Simulation summary

tetragonal CuAg₂SbTe₄ in I-42m, Hᵢ | r2SCAN+rVV10 | binding energy E_b of one inserted H atom -0.39 eV | volume change on inserting one H atom -3.0 Å3 | Δμ_tot of the cell upon incorporation of a single H atom 0.00 μ_B